| crystal | case | functional | remark | result |
|---|---|---|---|---|
| amorphous Si3N4 with 4.3 NH2 and 4.3 NH per nm² | etch step (*N)3Si(NH2) + HF(g) + H2O(g) → (*N)3SiF + H2O(g) + NH3(g) (HF replacing NH2, with H2O as the proton's relay), at the Si that starts bonded to N at 1.73, N at 1.73, N at 1.79 and N at 1.79 Å, whose 1.73 Å bond breaks, 1.16 nm² cell | r2SCAN+rVV10 | one patch of a glass that a learned potential made; one site of one small amorphous model; the surface is metastable, as it has a lower form | theoretical electronic gap of the starting thin slab model, counting surface states 3.74 eV |
| amorphous SiO2 surface with 1.4 free OH/nm² | etch step (*O)2SiF2 + H2O(g) → (*O)SiF2(OH) + *OH (H2O breaking the Si-O back bond; once the site has reacted with 1 HF), site: Si, initial bonds: F 1.58 Å, F 1.58 Å, O 1.59 Å, O 1.60 Å, bond broken: 1.60 Å, cell area: 1.45 nm² | HSE06-D3(BJ)//r2SCAN+rVV10 | one patch of a glass that a learned potential made; one site of one small amorphous model; the surface is metastable, as it has a lower form | theoretical electronic gap of the starting thin slab model, counting surface states 7.01 eV; pre-reaction highest occupied energy level of the slab with respect to vacuum -9.08 eV; E_LUMO − E_vac of the slab before reaction -2.07 eV; theoretical gap between the highest occupied and lowest unoccupied levels of the thin slab at the TS, including surface states 6.95 eV; theoretical post-reaction thin-slab bandgap (products adsorbed, surface states included) 7.06 eV |
| Si(100)-(2×1) with a monolayer of hydrogen (one H on every dimerized Si) | reaction Si-H* + SiH3(NSi2H6) → Si-NSi2H6* + SiH4 (ligand's swap with surface hydrogen), calculated in a cell of 1.18 square nanometers | HSE06-D3(BJ)//r2SCAN+rVV10 | its k-points omit Γ, so the gap may be too wide; the saddle covers only part of the step | theoretical gap between the highest occupied and lowest unoccupied levels of the thin slab at the transition state (surface states included) 1.96 eV |